DFT results

[r2SCAN] rutile SnO2 [No. 136], F at an interstitial site: d_NN(F–O) at q = -1 = 2.32 Å